Calculated properties

## amorphous In-Ga-Zn oxide (In:Ga:Zn = 2:2:1), O atom (bonded to 2 In and 1 Ga; 3.97 Å from the defect) at interstitial H (charge +1; as a hydroxyl; nearest metals Ga at 2.4 Å, In at 2.5 Å, Zn at 2.8 Å, Ga at 2.9 Å and In at 3.4 Å)
r2SCAN results
remark: such values missed their lab check; a learned potential made the glass
¹⁷O NMR quadrupolar coupling parameter C_Q: 5.96 MHz
η (EFG): 0.37

## RuCp2 adsorbed on bare RuAl(110), coverage 1.00 per nm², intact
r²SCAN+rVV10 results
remark: this method missed its lab check; at best metastable, as a reacted form is lower in r2SCAN+rVV10
adsorption energy, defined as E(adsorbate/surface) − E(surface) − E(free adsorbate): -0.97 eV